Simulation summary

Task: estimate the HSE06+D3 result for an ultrathin sheet of monoclinic ZrPt2S6 (space group C2/m) (number of layers: 1).
Answer: theoretical direct band gap 2.165 eV

Task: estimate the hybrid DFT (HSE06) result for the (001) surface of K2MoO2S2 (space group C2/c) (4.1 Å film).
Answer: theoretical direct band gap 3.575 eV